crystal & symmetry & system & method & remark & result \\
\hline
vacuum-separated Hf0.5Zr0.5O2 (111) slab containing 5 cation planes and constructed from the non-centrosymmetric orthorhombic structure (space group Pca2_1) & - & polar axis c, Hf and Zr in alternate planes, with 3 NH3 taken up on each face per 45 Å² cell & r2SCAN+rVV10 & not checked against measurements & ⟨dM–O⟩ for μ_4-O at the positive polar surface 2.20 Å; mean Bader partial charge on oxygen atoms bridging 4 cations at the face toward which the polarization points -1.36 e \\
saturated AlN(10-10) with one Al–NH2 bond per topmost Al and one N–H bond per topmost N & - & band of the N-H stretch of weakly hydrogen-bonded NH bonded to three Al (6 modes per cell), 0.9 nm² cell & GGA-PBEsol & - & harmonic band position averaged over modes with intensities as weights 3146 cm⁻¹ \\
otherwise hydrogen-terminated Si(110) surface & - & reaction SiHCl3(g) → SiHCl2* + Cl* (dissociative adsorption) at two top atoms that surface each other across a trough (bare Si and bare Si), 1.25 nm² cell & r2SCAN+rVV10 & - & transition-state interatomic distance of the Si–Si bond made in the reaction 3.36 Å; d(Cl–Si) at the TS (bond formed) 2.47 Å; R(Si-Cl) in the transition-state geometry, bond broken 2.15 Å; lower limit of the transition-state imaginary frequency 53 cm⁻¹ \\
Na interstitial defect in hydrogenated amorphous silicon nitride with excess Si (SiN:H, 13 at.% H) & - & Fermi level at mid-gap & r²SCAN & not checked against measurements; the glass is a bond-switching model & energetically favored charge state 1 e \\
cyclo[CH2CH2CH2CH2CH2CH2] on Si-terminated tetragonal WSi2(112) & - & - & rev-vdW-DF2 & this method missed its lab check & adsorption energy E_ads (negative = bound) -0.46 eV; ΔEf [CH4(g)/H2(g) reference] 3.35 eV \\
cristobalite-like germanium diselenide & I-42d, #122 & phosphorus interstitial defect, with the pure elements as reservoirs & rev-vdW-DF2 with HSE06 band edges & a lower state may be missing; not checked against measurements & defect formation energy at mid-gap 1.53 eV; defect charge state q (EF at midgap) -1 e \\
HI on Al-terminated Al3Ta(110) & - & - & detailed balance with unit sticking on optB88-vdW//rev-vdW-DF2 & the same calculation in rev-vdW-DF2 missed its lab check on binding energies; some starts fell apart, so it may be short-lived & log10 of the rate constant for desorption in s⁻¹ at 200 °C 11.1; log10 of the rate constant for desorption in s⁻¹ at 300 °C 11.6; log10 of the rate constant for desorption in s⁻¹ at 400 °C 12.0 \\
hexagonal boron nitride & - & tantalum interstitial defect & r2SCAN+rVV10 & the spin is unsure; a lower state may be missing & number of unpaired electrons in the +2 charge state 3; number of unpaired electrons in the +1 charge state 2; number of unpaired electrons in the 0 charge state 1; number of unpaired electrons in the -1 charge state 0.0; local magnetic moment on the Ta atom in charge state +2, within its PAW sphere 1.78 μ_B; local magnetic moment on the Ta atom in charge state +1, within its PAW sphere 1.17 μ_B \\
gas-phase dissociative electron attachment e⁻ + AlMe2(OH) → AlMe2⁻ + OH & - & - & CCSD(T)//ωB97X-D3(BJ) & not checked against measurements & 0 K thermochemical threshold energy 4.68 eV \\
a-Al2O3 (7.2 OH/nm²) & - & reaction [CH3O3S]* + MoO2Cl2 → Cl* + [CH3O3S]MoO2Cl at a full inhibitor layer of methanesulfonic acid (bound by MeSO3H + OH* → CH3SO3* + H2O; 3.6 per nm²), 1.11 nm² cell, gas at 10 Pa & transition-state theory on rev-vdW-DF2//r2SCAN+rVV10 & not checked against measurements; from a constrained structure, not a true saddle; one patch of a glass that a learned potential made; the slab has a lower form; the true top may be higher; with estimated vibrations & base-10 logarithm of the per-site net rate in s⁻¹ at 250 °C, assuming no competing reactions -3.8; base-10 logarithm of the per-site net rate in s⁻¹ at 400 °C, assuming no competing reactions -2.9; base-10 logarithm of the per-site net rate in s⁻¹ at 550 °C, assuming no competing reactions -2.3 \\
aqueous conversion of [RuO2F(OH)(H2O)] (trigonal bipyramidal, triplet) to [RuO2F(OH)(H2O)] (trigonal bipyramidal, singlet) & - & - & ωB97M-V/SMD//B3LYP-D4 with no outer waters & not checked against measurements & ΔG⦵ at 25 °C 4.4 kJ mol⁻¹ \\
gas-phase dissociative electron attachment e⁻ + BH(OtBu) → B(OtBu) + H⁻ & - & - & B2GP-PLYP-D3(BJ)//ωB97X-D3(BJ) & not checked against measurements & 0 K thermochemical threshold energy 1.82 eV \\
yttrium monosilicide & Cmcm, #63 & off-center Si on the Y site & r²SCAN & - & relaxation volume V_rel calculated with a supercell of 192 lattice sites -1.7 Å^3; distance from the point-defect atom to the closest silicon atom 2.50 Å; distance of the Si defect atom from the centre of its site 0.87 Å; Bader charge of the Si defect atom -0.39 e \\
alpha-quartz silica & - & carbon substitutional on silicon next to a nitrogen substitutional on oxygen, charge -1, C1 symmetry, local vibrational mode: the 4th highest of 4, mostly of atoms other than the defect's N and C, in a phonon gap & r²SCAN & its lab check passed, but had no case like this; the structure may be metastable in r2SCAN & harmonic wavenumber 955 cm⁻¹; ω_harm (¹²C → ¹³C at the defect's C) 953 cm⁻¹ \\
gaseous BH(NH2)2 & - & name: diaminoborane & PBE0-D3(BJ)//ωB97X-D3(BJ) & not checked against measurements & IE_ad 9.14 eV \\
the gas-phase dissociative ionization e⁻ + GaCl(OMe) → GaCl⁺ + OCH3 + 2 e⁻ & - & - & B2GP-PLYP-D3(BJ)//ωB97X-D3(BJ) & not checked against measurements & 0 K thermochemical threshold energy 11.37 eV \\